{"formula": "scission of the Si-N bond of Si(NH2)(OH)2-NHSiH3 (a Si3N4 model cluster) by H2PO4⁻ in aqueous solution", "case": "with 3 extra explicit water molecules and 1 M etchant, via an associative route", "xc": "LC-ωPBE-D3(BJ)/SMD//B3LYP-D4", "remark": "this method missed its lab check; probably overstates the barrier, as another protonated group would leave first; ωB97M-V's Si-N barriers are far below those from measured etch rates", "effective activation Gibbs energy at 25 °C (maximum rise above the lowest preceding minimum, reactants included) [kJ/mol]": 41.2, "decadic logarithm of the Eyring–Polanyi rate per bond in s⁻¹ at 25 °C with etchant at 1 mol dm⁻³": 5.6}
{"formula": "the sublimation Ga2(C7H17N2O)2(Me)4(s) → Ga2(C7H17N2O)2(Me)4(g) (C7H17N2O has SMILES CN(C)CC([O-])CN(C)C)", "case": "molecular crystal, space group P-1, 1 formula unit per primitive cell, hypothetical packing copied from the In analogue, an ordered model of a disordered crystal", "xc": "rev-vdW-DF2", "remark": "this method missed its lab check on differences between like compounds", "ΔZPE of sublimation [kJ/mol]": -1.6}
{"formula": "ordered Hf0.5Zr0.5O2", "sg": "Pc", "case": "tungsten-lanthanum pair (W(Hf)–La(Hf)), polar orthorhombic phase, Hf and Zr in alternate (001) planes, charge -2, spin 3/2, about C1 symmetry, nucleus: Zr with 7 O at 2.05 to 2.31 Å, 3.46 Å from the atom with the most spin", "xc": "HSE06", "remark": "hardly checked against measurements for such a metal; the isotropic part lacks core polarization", "⁹¹Zr dipolar hyperfine term T (A∥ = a_iso + 2T) [MHz]": -0.42}
{"formula": "an adatom of Cl on free-standing monolayer SnO", "xc": "r2SCAN+rVV10", "remark": "such values missed their lab check", "(+/-) level relative to the valence band maximum [eV]": 1.24, "(+/-) level's depth below the conduction band minimum [eV]": 2.18, "(+1/-1) charge transition level relative to the vacuum level [eV]": -4.61}
{"formula": "the reaction N2* → 2 N* on Rh(211) precovered with 9.4 NH per nm²", "case": "1.07 nm² cell", "xc": "optB88-vdW//rev-vdW-DF2", "remark": "not checked against measurements; the layer rearranges into a higher form than its reference, and a lower one may exist", "reaction energy for separately adsorbed reactants and products [eV]": 2.14}
{"formula": "aqueous OH⁻ cleaving the Si-Si bond of SiF3-SiH2PH2 (phosphorus-doped Si, cluster model)", "case": "with 3 extra explicit water molecules and 1 M etchant, via an associative route", "xc": "r2SCAN-D4/SMD//B3LYP-D4", "remark": "this method missed its lab check", "effective activation Gibbs energy at 25 °C (maximum rise above the lowest preceding minimum, reactants included) [kJ/mol]": 64.9, "decadic logarithm of the Eyring–Polanyi rate per bond in s⁻¹ at 25 °C with etchant at 1 mol dm⁻³": 1.4}
{"formula": "CH3 adsorbed on the Si-terminated NiSi2(111) surface pre-covered by 15.6 Ni nm⁻²", "case": "slab area 1.15 × 10⁻¹⁴ cm² per cell", "xc": "r2SCAN+rVV10//rev-vdW-DF2", "remark": "the same calculation in rev-vdW-DF2 missed its lab check on clean surfaces", "ΔE_ads (negative for stable adsorption) [eV]": -1.75, "coverage-induced change in adsorption energy from the clean surface (positive if weaker) [eV]": 0.95}
{"formula": "amorphous In-Ga-Zn oxide (In:Ga:Zn = 1:4:1)", "case": "O atom (neighbours Ga at 1.84 Å (which has 4 O), Ga at 1.85 Å (3 O), Zn at 1.97 Å (4 O); 3.22 Å from the defect) at an O vacancy holding one H (charge 0; as H on metal; the missing O was bonded to 2 Ga and 1 Zn; nearest metals Ga at 1.8 Å, Ga at 1.9 Å, Zn at 2.1 Å, Zn at 3.5 Å and In at 3.7 Å)", "xc": "LAK on r2SCAN geometries", "remark": "a learned potential made the glass; it may ionize in a larger cell; this form is never the stable one in HSE06", "integrated s spin density within the atom's PAW sphere [electrons]": 0.007, "spin-up minus spin-down p occupancy of the atom's PAW sphere [electrons]": 0.064}